DFT (r2SCAN) predicts that the (0001) surface of 4H-Ge (space group P63/mmc) (6.7 Å film, hydrogen-capped) has an ionization potential (IP) of 4.79 eV. HSE06@PBE predicts that a film, in (110) orientation, of GaP (with a thickness of about 10 Å) has a computed E_gap of 1.57 eV. revPBE gives N substituting for O (site 2 of 2) in BaZrO3 (space group I4/mcm) (8.33% N) a total magnetic moment per cell of 1 μB and a highest spin magnetic moment among all atomic sites of 0.736 μB. DFT (PBE) gives ordered TaAs0.5P0.5 (space group Imm2) (biaxially strained by -1% in the (001) plane (tetragonal {001})) a N(E) within ~0.4 eV of EF of 0.198 states/eV per atom. DFT (PBEsol) predicts that the (110) surface of GeSe2 (space group Pa-3) (7.2 Å film) has a N(EF) of 0.350 states/eV per atom. PBE+D3(BJ) gives antimony replacing tellurium (site 2 of 3) in TiPtSTe3 (space group Pm) (site fraction 1/12) a length of lattice vector a of 5.860 Å, a cell parameter along the b axis of 3.770 Å, a length of lattice vector c of 6.291 Å, a doped-site bond distance d_avg, averaged over the 3 nearest neighbours of 2.754 Å and a relative change in volume per atom of -0.598 %. SevenNet-0 (machine-learned potential) predicts that nitrogen replacing oxygen (site 2 of 3) in SrLaAlO4 (space group I4mm) (site fraction 1/20) has a substitution energy E_sub of 5.13 eV. DFT (PBEsol) predicts that InGaAl2O6 (space group Cm) has an effective mass of electrons of 0.28 m_0. DFT (PBE) predicts that TaNbC (space group P3m1) has a stiffness matrix element C33 of 463.0 GPa and a stiffness matrix element C44 of 109.1 GPa. LAK gives Hf5CP2N2 (space group Cm) (remark: doubtful: it includes the strain energy of another functional's geometry) a Hf5CN4–Hf5CP4 mixing energy (I4/m endmembers as reference) of 199.8 meV atom⁻¹. DFT (PBEsol) predicts that an ordered In0.5Ga0.5N(11-20) slab (space group P3m1) (t_film = 6.6 Å) (remark: doubtful: it includes the strain energy of another functional's geometry) has a surface energy σ of 1.41 J/m2. DFT (PBE) predicts that ordered In0.5Ga0.5Sb (space group Cm) has a ΔHf of 0.01 eV per atom. DFT (PBE) predicts that WMoGe2Si2 (space group C2/m) has a minimum interatomic distance of 2.644 Å. PET-OMat-S (machine-learned potential) predicts that InBPSb (space group P3m1) has an average volume per atom of 22.3 Å³/atom. PBE+D3(BJ) predicts that an atomically thin sheet of FeS (space group P4/nmm) (3 ML) (remark: doubtful) has a vacuum work function of 4.83 eV. PBE+D3(BJ) predicts that beta-Si3N4 (space group P63/m) has a computed largest energy gap near the Fermi level of 4.159 eV and a computed HOMO-LUMO gap of 4.159 eV. Experimentally, Si3N4 (amorphous) has a band gap of 5.0 eV (approximate value).